First-principles data

An ordered monolayer of the amine C6H7N (R-NH2 → RNH2*, R = phenyl) on W(110) (clean surface) was studied in r²SCAN+rVV10 on rev-vdW-DF2 geometries (remark: not checked against measurements; a small difference, which magnifies errors), where its reaction energy per additional molecule as coverage goes from 3.54 to 4.04 nm⁻² (negative if favourable) equals -2.2 eV and its reaction energy per additional molecule as coverage goes from 4.04 to 4.72 nm⁻² (negative if favourable) equals 1.0 eV.
The etch step (*Si)2(*SiH)Si(OH) + HF(g) + H2O(g) → (*Si)2(*SiH)SiF + H2O(g) + H2O(g) (HF replacing OH, with H2O as the proton's relay) on Si(100)-(2×1):H,OH in which every dimer carries one OH and one H and every OH sits on the same side of the row (1.18 nm² slab cell) was studied in r²SCAN+rVV10 (remark: this method missed its lab check on barriers; a higher saddle may lie on the way), where its forward activation barrier starting from the adsorbed reactant equals 0.72 eV, its energy of the transition state relative to the isolated reactants equals -0.77 eV, its backward barrier from the adsorbed product state equals 0.41 eV and its maximum energy climb along the path through desorption, from any state to a later one equals 1.14 eV.
Within DFT-LDA, wurtzite GaN with 16.7% In on the cation sublattice (zero stress, one Ga40In8N48 SQS supercell, coherent switching path through the planar layered-hexagonal structure) (remark: the same calculation in r2SCAN+rVV10 missed its lab check; real films switch at far lower fields) is found to have an ideal coercive field from the steepest point of the switching energy profile, forward of 38.8 MV/cm and an intrinsic coercive field from the maximum slope of the switching path, backward of 38.7 MV/cm.
the gas-phase reaction HfCp2(NMe2)2 → HfCp2H(NMe2) + MeN=CH2 was studied in PBE0-D3(BJ), where its magnitude of the imaginary frequency at the transition state equals 156 cm⁻¹, its interatomic distance between carbon and hydrogen in the transition state, for the bond that breaks equals 1.877 Å, its interatomic distance between hafnium and nitrogen in the transition state, for the bond that breaks equals 2.904 Å and its interatomic distance between hafnium and hydrogen in the transition state, for the bond that forms equals 1.856 Å.
Within PBE0-D3(BJ)//ωB97X-D3(BJ), the gas-phase silylation Ta((CH3)3CN)(N(CH3)2)3 + Si2H6 → Ta((CH3)3CN)(N(CH3)2)2(SiH3) + SiH3N(CH3)2 (remark: not checked against measurements) is found to have a ΔH_r(T = 298 K) of 31.4 kJ/mol.
the dissociation of TaF5(NH3) into TaF4(NH3) and F in the gas phase was studied in ωB97M-V//ωB97X-D3(BJ) (remark: not checked against measurements), where its bond dissociation energy D_0 equals 6.29 eV.
Within LC-ωPBE-D3(BJ)/SMD//B3LYP-D4 with no outer waters, the aqueous conversion of [NiF2(H2O)4] (octahedral, triplet) to [NiF2(H2O)3] (square pyramidal, triplet) (balancing H2O in the liquid state) (remark: not checked against measurements) is found to have a ΔG° at 25 °C of 8.2 kJ/mol.
Within HSE06 on r²SCAN+rVV10 geometries, rocksalt-structured GaN with 12.5% of its cation sites taken by Mg and 12.5% by Si (fully relaxed, single Ga36Mg6Si6N48 SQS) (remark: the same calculation in r2SCAN+rVV10 missed its lab check) is found to have an energy referenced to the wurtzite polymorph of 765.8 meV per formula unit.
Within optB88-vdW//rev-vdW-DF2, the reaction (CH3)3CNH2* → CH3C(CH2)(CH3)NH2* + H* on Rh(111) (remark: the same calculation in rev-vdW-DF2 missed its lab check) is found to have a forward activation barrier from the adsorbed reactant of 0.75 eV and an E_TS relative to the gas-phase reactant of -0.75 eV.
the ring-opening step cyclo[C(CH2CH3)(O)CHCHCHCH]* -> CH3CH2C(O)CHCHCHCH* on the Co(0001) surface was studied in r²SCAN+rVV10//rev-vdW-DF2 (remark: not checked against measurements), where its reaction energy relative to isolated adsorbed species, without coadsorbate interactions equals 0.30 eV.
Within RPBE//r²SCAN+rVV10, the reaction GeH4(g) → GeH3* + H* (dissociative adsorption; GeH3 goes to the Ge atom and H to the Si atom) at the two atoms of one dimer (bare Ge and bare Si) on 2×1-reconstructed clean Ge(001) (in-plane supercell area 2.56 nm²) (remark: not checked against measurements) is found to have an adsorption energy before reaction, E(adsorbed) − E(separated) of 0.17 eV and an energy change on going from the separated reactants to the product of -1.29 eV.
Within r²SCAN, an O atom (bonded to 4 In; 3.52 Å from the defect) at interstitial H (charge -1; as a hydroxyl; nearest metals In at 2.5 Å, Ga at 2.5 Å, In at 2.6 Å, In at 2.6 Å and In at 2.9 Å) in amorphous In-Ga oxide (In:Ga = 2:1) (remark: such values missed their lab check; a learned potential made the glass; it may ionize in a larger cell; metals trap two of the electrons, and in HSE06 such forms are almost never as stable as charge +1; includes a lasting rearrangement of the glass) is found to have a ¹⁷O quadrupole coupling constant (C_Q) of 2.96 MHz and an EFG asymmetry parameter η of 0.22.
Within harmonic transition-state theory on rev-vdW-DF2, the reaction AlH2(Cp)* → AlH2* + (Cp)* on Al-terminated γ-TiAl(110) (remark: this method missed its lab check on barriers; a bond is so stretched that an adsorbate may be little more than its pieces) is found to have a log₁₀ of the forward rate constant k_f (s⁻¹) at 200 °C of 4.9, a log₁₀ of the forward rate constant k_f (s⁻¹) at 300 °C of 6.2 and a log₁₀ of the forward rate constant k_f (s⁻¹) at 400 °C of 7.2.
Within r²SCAN+rVV10, the reaction Cl(g) → Cl(surface) on Cl adsorbed on clean InP(110), coverage 2.7 nm⁻² (1.47 nm² slab cell) (remark: this method missed its lab check on metals; a rebuilt layer, which a real surface needn't reach) is found to have a mean reaction energy between zero coverage and this coverage of -3.19 eV.
A surface Ti atom (bonded to H and 8 Si, and to Ge of the adsorbate; level with the adsorbate-free surface's top heavy atom) beside reacted GeH4 (split into GeH3 (on Si and Ti) and H (on Si and Ti)) on clean C54 TiSi2(001) surface (0.64 nm⁻² coverage) was studied in PBEsol ΔSCF on r²SCAN+rVV10 geometries (remark: its lab check passed, but had no case like this; the thin slab distorts; the surface is metastable, as it has a lower form; other products may be lower), where its Ti 2p3/2 CLS relative to the substrate component equals 0.34 eV.
Within r²SCAN, Mo diffusion by exchange with a vacancy in niobium(IV) carbide (NbC) in Fm-3m, cubic (substitutional on the Nb site, paired with V_Nb) is found to have a Bader charge on Mo in the most stable configuration of 1.42 e, a magnetic moment of Mo in the lowest-energy state of 0.0 μ_B, a relaxation volume Ω_rel of the lowest-energy state of -4.6 Å³ and a shortest Mo-C distance in the lowest-energy state of 2.15 Å.
the wet-etch step in which HF in water breaks the Ge-Si bond of the SiGe cluster model Ge(OH)3-SiH3 (plus 3 explicit H2O, etchant conc. 1 M, proceeding associatively) was studied in PBE0-D3(BJ)/SMD//B3LYP-D4 (remark: this method missed its lab check; ωB97M-V's barriers for Ge and SiGe are far above those from measured etch rates), where its Gibbs free energy barrier at 25 °C (largest rise from the reactants or any preceding minimum) equals 163.5 kJ/mol and its log10 of the Eyring rate constant per bond (s⁻¹) at 25 °C and 1 M etchant equals -15.8.
Ca2Pd2Cd in Immm (r2SCAN structure, axes a < b < c) was studied in PBEsol + Boltzmann transport with a constant relaxation time (remark: the same calculation in r2SCAN missed its lab check on Hall coefficients for a constant mean free path), where its low-field ordinary Hall constant at 295 K for a field applied along the a direction (positive if hole-like) equals -1.06 ×10⁻¹⁰ m³/C, its ordinary low-field Hall coefficient R_H for B ∥ b at 295 K (negative for electrons) equals -0.940 ×10⁻¹⁰ m³/C, its normal Hall coefficient at 295 K in a weak magnetic field parallel to c (negative for n-type conduction) equals -1.34 ×10⁻¹⁰ m³/C and its low-field ordinary Hall constant at 295 K, averaged over field directions (positive if hole-like) equals -1.11 ×10⁻¹⁰ m³/C.
Bis(ethylcyclopentadienyl)ruthenium adsorbed on a full inhibitor layer of ethanethiol (bound by EtSH → C2H5S* + ½ H2; 6.3 per nm²) on bare (0001) face of ruthenium (surface cell area 1.57 nm², p = 10 Pa) was studied in transition-state theory on rev-vdW-DF2//r²SCAN+rVV10 (remark: not checked against measurements; with estimated vibrations), where its lg θ_eq for molecular adsorption at 250 °C, with no reactions considered equals -9.6.
Within r²SCAN with HSE06 band edges, N on O's site in HfZrO4 in Cmmm (on the 4g site with 1 Hf + 2 Zr neighbours at a mean 2.10 Å, in the growth that favours it most, with chemical potentials relative to the elements of -1.03 eV for N and -4.13 eV for O) (remark: an unsure finite-size correction; the host itself is unstable; the chemical potentials are unsure; not checked against measurements) is found to have a formation energy at the VBM for charge state +5 of -4.74 eV.
perovskite BaZrO3 ((111) film at 0% biaxial strain, space group P-1, pseudocubic axes a ≤ b ≤ c, single domain at 0 K and fixed strain) was studied in GGA-PBEsol (remark: not checked against measurements; its symmetry isn't settled), where its lowest principal static k-value equals 51.9, its middle principal value of the diagonalised static permittivity tensor equals 57.2 and its highest principal value of the static permittivity tensor equals 58.0.
Within r²SCAN, a Rh_Ti center in anatase titania is found to have a closest rhodium–oxygen distance, charge state +1 of 1.89 Å, a displacement of Rh from the lattice site in charge state +1 of 0.05 Å, a closest rhodium–oxygen distance, charge state 0 of 1.90 Å, a displacement of Rh from the lattice site in charge state 0 of 0.06 Å, a closest rhodium–oxygen distance, charge state -1 of 2.00 Å and a displacement of Rh from the lattice site in charge state -1 of 0.00 Å.
polar orthorhombic (space group No. 29) HfO2 co-substituted with Y (6.25% of cation sites) and Gd (6.25% of cation sites) plus compensating O-site vacancies (3.12% of O sites) (mechanically free, single Hf28Y2Gd2O62 SQS, monodomain, long axis as 1, polarization as 3, sign of P taken from the fluorite reference) was studied in r²SCAN+rVV10, where its clamped-ion piezoelectric stress constant e33 equals 0.50 C/m2, its internal-strain part of the piezoelectric stress constant e33 equals -1.34 C/m2 and its frozen-ion elastic constant C33 equals 431 GPa.
the aqueous-phase conversion of [SnCl2(OH)2(H2O)2] to [SnCl3(OH)(H2O)2] with uptake of Cl⁻ and H⁺ and release of H2O was studied in ωB97M-V/C-PCM//B3LYP-D4 with no outer waters and a literature proton hydration energy (remark: not checked against measurements, and ωB97M-V/SMD's mean absolute error on binding constants is 8.1 log units), where its common logarithm of the reaction equilibrium constant at 25 °C equals 4.1.